## initially bare Si0.5Ge0.5(100), with buckled dimers (p(2×2)), after adsorbing 3.3 HF per nm², 1.23 nm^2 surface supercell
r2SCAN+rVV10 results
remark: from a provisional projection; one random arrangement of the alloy
average ICOHP of the H-Ge bonds for added H coordinated to 1 Ge: -6.11 eV
ICOBI_avg (H–Ge) for added H with 1 H–Ge bonds: 0.94